DFT results

We ran WC on MgCd4Se2Te3 (space group I-4m2) and found that its formation enthalpy is -0.50 eV/atom. When RuK₂ClBr₅ (space group I4mm, no. 107) is calculated with vdW-DF2, the formation enthalpy is -1.55 eV/atom. When Ta₂ZrC (space group P6₃/mmc, no. 194) is calculated with optB88-vdW (remark: doubtful: it includes the strain energy of another functional's geometry), the formation enthalpy is -0.40 eV/atom. When PtAgRuTi (space group Pmmm, no. 47) is calculated with r²SCAN, the formation enthalpy is -0.32 eV/atom.